Computed values

formula; symmetry; theory; result
Pt10YLa; Pmmm; r²SCAN; "interband contribution to ε_2 at 3 eV 14; interband contribution to ε_2 at 5 eV 7.1"
Ce2Te4O11Cl2; P-1; r²SCAN with spin–orbit coupling; r2SCAN-calculated gap including spin-orbit effects 1.49 eV